DyCu(TeO3)2Cl [P21/c] by r2SCAN+U -> mean Bader charge (Dy) 2.29 e, mean Bader charge (Cu) 1.23 e, mean Bader charge (Te) 2.37 e, mean Bader charge (Cl) -0.74 e, mean Bader charge (O) -1.25 e
CaAgSb [P-62m, no. 189] by r2SCAN -> mean Bader charge (Ca) 1.40 e, mean Bader charge (Ag) -0.23 e, mean Bader charge (Sb) -1.17 e
La13Zn2 [P-1, no. 2] by r2SCAN -> mean Bader charge (La) 0.22 e, mean Bader charge (Zn) -1.45 e
Ni3Co3Se8 [R-3m, no. 166] by r2SCAN -> mean Bader charge (Ni) 0.41 e, mean Bader charge (Co) 0.55 e, mean Bader charge (Se) -0.36 e
AgBi2RuO8 [Cmmm, no. 65] by r2SCAN -> mean Bader charge (Ag) 1.13 e, mean Bader charge (Bi) 2.41 e, mean Bader charge (Ru) 2.13 e, mean Bader charge (O) -1.01 e
MgNiGa4O8 [R3m, no. 160] by r2SCAN+U -> mean Bader charge (Mg) 1.75 e, mean Bader charge (Ni) 1.31 e, mean Bader charge (Ga) 1.98 e, mean Bader charge (O) -1.37 e
Ru2VGa [P4/mmm] by r2SCAN -> mean Bader charge (Ru) -0.83 e, mean Bader charge (V) 1.21 e, mean Bader charge (Ga) 0.45 e
Ni2RuPt3 [Cmmm, no. 65] by r2SCAN -> mean Bader charge (Ni) 0.38 e, mean Bader charge (Ru) 0.40 e, mean Bader charge (Pt) -0.39 e
LiNbF6 [R-3] by r2SCAN -> mean Bader charge (Li) 0.93 e, mean Bader charge (Nb) 3.18 e, mean Bader charge (F) -0.69 e
CaAu2Zn3 [P6/mmm, no. 191] by r2SCAN -> mean Bader charge (Ca) 1.44 e, mean Bader charge (Au) -0.93 e, mean Bader charge (Zn) 0.14 e
C2H4CdN8O2 [P-1, no. 2] by r2SCAN+rVV10 -> mean Bader charge (Cd) 1.37 e, mean Bader charge (C) 1.08 e, mean Bader charge (O) -1.26 e, mean Bader charge (N) -0.44 e, mean Bader charge (H) 0.64 e
C13H9N3O6S2 [P-1, no. 2] by r2SCAN+rVV10 -> mean Bader charge (C) 0.01 e, mean Bader charge (H) 0.12 e, mean Bader charge (O) -0.48 e, mean Bader charge (N) 0.39 e, mean Bader charge (S) 0.27 e
CuAuZn4 [C2/m, no. 12] by r2SCAN -> mean Bader charge (Cu) -0.19 e, mean Bader charge (Au) -0.85 e, mean Bader charge (Zn) 0.26 e
TlInThCl6 [P-31c, no. 163] by r2SCAN+rVV10 -> mean Bader charge (Tl) 0.80 e, mean Bader charge (In) 0.83 e, mean Bader charge (Th) 2.61 e, mean Bader charge (Cl) -0.71 e
C14H16N2O2 [C2/c, no. 15] by r2SCAN+rVV10 -> mean Bader charge (C) 0.17 e, mean Bader charge (H) 0.15 e, mean Bader charge (O) -1.16 e, mean Bader charge (N) -1.20 e
NaScAs2O7 [C2, no. 5] by r2SCAN -> mean Bader charge (Na) 0.90 e, mean Bader charge (Sc) 2.20 e, mean Bader charge (As) 2.88 e, mean Bader charge (O) -1.27 e
SrCa3Ag4 [Pmm2] by r2SCAN -> mean Bader charge (Sr) 1.30 e, mean Bader charge (Ca) 1.35 e, mean Bader charge (Ag) -1.33 e
Sr2Pt4ZnSb3 [P-4m2, no. 115] by r2SCAN -> mean Bader charge (Sr) 1.45 e, mean Bader charge (Pt) -1.08 e, mean Bader charge (Zn) 0.42 e, mean Bader charge (Sb) 0.34 e
MgRh3Zn2 [P4/mmm, no. 123] by r2SCAN -> mean Bader charge (Mg) 1.59 e, mean Bader charge (Rh) -0.82 e, mean Bader charge (Zn) 0.44 e
Bi2CuIrO8 [Cmmm, no. 65] by r2SCAN+U -> mean Bader charge (Bi) 2.45 e, mean Bader charge (Cu) 1.27 e, mean Bader charge (Ir) 2.07 e, mean Bader charge (O) -1.03 e
MnAs4S7 [C2/m, no. 12] by r2SCAN+rVV10 -> mean Bader charge (Mn) 1.27 e, mean Bader charge (As) 0.92 e, mean Bader charge (S) -0.71 e
Na2PbPuS4 [P2/m, no. 10] by r2SCAN -> mean Bader charge (Na) 0.87 e, mean Bader charge (Pb) 1.06 e, mean Bader charge (Pu) 1.96 e, mean Bader charge (S) -1.19 e
ScGaO3 [C2/c, no. 15] by r2SCAN -> mean Bader charge (Sc) 2.13 e, mean Bader charge (Ga) 1.94 e, mean Bader charge (O) -1.36 e
C8H17NSSi [P-1, no. 2] by r2SCAN+rVV10 -> mean Bader charge (N) -1.27 e, mean Bader charge (H) 0.04 e, mean Bader charge (Si) 2.93 e, mean Bader charge (C) -0.28 e, mean Bader charge (S) -0.03 e
PtZn2 [Cmcm, no. 63] by r2SCAN -> mean Bader charge (Pt) -0.93 e, mean Bader charge (Zn) 0.46 e
Sc3As [Pnma, no. 62] by r2SCAN -> mean Bader charge (Sc) 0.76 e, mean Bader charge (As) -2.27 e
La2RhIr3Sb4 [P-4m2, no. 115] by r2SCAN -> mean Bader charge (La) 1.62 e, mean Bader charge (Rh) -0.62 e, mean Bader charge (Ir) -1.24 e, mean Bader charge (Sb) 0.27 e
C10H9O3N2Cl·H2O [P1, no. 1] by r2SCAN+rVV10 -> mean Bader charge (C) 0.38 e, mean Bader charge (H) 0.27 e, mean Bader charge (O) -1.24 e, mean Bader charge (N) -0.79 e, mean Bader charge (Cl) -0.22 e
SrPdCuZn2 [Imm2, no. 44] by r2SCAN -> mean Bader charge (Sr) 1.39 e, mean Bader charge (Pd) -0.94 e, mean Bader charge (Cu) -0.24 e, mean Bader charge (Zn) -0.11 e
YSiF7 [P2_1, no. 4] by r2SCAN -> mean Bader charge (Y) 2.47 e, mean Bader charge (Si) 3.43 e, mean Bader charge (F) -0.84 e
PbNi2F9 [C2, no. 5] by r2SCAN+U -> mean Bader charge (Pb) 2.51 e, mean Bader charge (Ni) 1.67 e, mean Bader charge (F) -0.65 e
C9H12N4O4S [P-1, no. 2] by r2SCAN+rVV10 -> mean Bader charge (C) 0.76 e, mean Bader charge (H) 0.17 e, mean Bader charge (O) -1.20 e, mean Bader charge (N) -1.04 e, mean Bader charge (S) 0.05 e